Computed values

With r²SCAN, we obtain for Na2PaS6Sc2 (C2/m) a net magnetization of 0.045 T.

With r²SCAN, we obtain for Y12Fe6Sb (Im-3) a net magnetization of 0.22 T and a spin polarization at the Fermi level of -16 %.

With r2SCAN+U, we obtain for B2CeClO4 (P-1) a net magnetization of 0.11 T.

Calculations on Mn2Ni9Sn (P4/mmm) with r²SCAN yield a net magnetization of 0.99 T and a spin polarization at the Fermi level of -30 %.

Calculations on Ba2NpSe4 (Pbam) with r2SCAN+rVV10 yield a net magnetization of 0.15 T.

Calculations on Fe3GeNi6 (P21/m) with r²SCAN yield a net magnetization of 1.25 T and a spin polarization at the Fermi level of -53 %.

With r2SCAN+rVV10, we obtain for Cs2GdNaP2 (Ibam) a net magnetization of 0.41 T.

Calculations on Co2CrMn (P4/mmm) with r²SCAN yield a net magnetization of 1.79 T and a spin polarization at the Fermi level of 91 %.

Calculations on Ca2Cr(PO4)2·2H2O (P-1) with r2SCAN+U yield a net magnetization of 0.24 T.

With r2SCAN+U, we obtain for Ba4FeNbO8 (P21/c) a net magnetization of 0.12 T.

Calculations on Br2CeGdSi2 (P3m1) with r2SCAN+rVV10 yield a net magnetization of 0.45 T and a spin polarization at the Fermi level of -17 %.

With r²SCAN, we obtain for Fe3Ni3Pt2 (Pmmm) a net magnetization of 1.47 T and a spin polarization at the Fermi level of -42 %.

With r²SCAN, we obtain for CsO8P2Pt (R-3) a net magnetization of 0.063 T and a spin polarization at the Fermi level of -50 %.

With r²SCAN, we obtain for Al4Sc5 (P63/mcm) a net magnetization of 0.041 T and a spin polarization at the Fermi level of 8 %.

Calculations on Li4Cu3AcF12 (Im-3) with r²SCAN yield a net magnetization of 0.11 T and a spin polarization at the Fermi level of -100 %.

With r2SCAN+rVV10, we obtain for MnNpTe4Tl2 (P2/m) a net magnetization of 0.36 T and a spin polarization at the Fermi level of 89 %.

Calculations on Fe2VW (P4/mmm) with r²SCAN yield a net magnetization of 0.70 T and a spin polarization at the Fermi level of 32 %.

Calculations on AmNaS2 (R-3m) with r²SCAN yield a net magnetization of 0.74 T and a spin polarization at the Fermi level of 100 %.

With r²SCAN, we obtain for Cs2Cu3F12Y (C2/m) a net magnetization of 0.080 T and a spin polarization at the Fermi level of -96 %.

Calculations on Ag2Cs3CuF9 (P-3m1) with r²SCAN yield a net magnetization of 0.046 T and a spin polarization at the Fermi level of 73 %.

With r²SCAN, we obtain for NaCu2F8 (C2/m) a net magnetization of 0.082 T and a spin polarization at the Fermi level of -94 %.

Calculations on C6H4CuN2O10 (C2/c) with r2SCAN+U+rVV10 yield a net magnetization of 0.053 T.

With r²SCAN, we obtain for AgAlAuMn (F-43m) a net magnetization of 0.75 T and a spin polarization at the Fermi level of -30 %.

Calculations on Cu2GaY2 (Immm) with r²SCAN yield a net magnetization of 0.076 T and a spin polarization at the Fermi level of 10 %.